Calculated properties

We ran HSE06-D3(BJ)//r²SCAN+rVV10 on the reaction Al* + 3 F* + 2 C2H6(g) → Al vacancy + AlF(C2H5)2(g) + 2 HF(g) at a top Al atom (originally bonded to 5 F) on 5-coordinate surface site on α-AlF₃(011̄2) (surface unit cell of 1.92 nm²) (remark: r2SCAN+rVV10 missed its lab check on which materials etch) and found that its overall reaction energy per removed atom is 8.98 eV.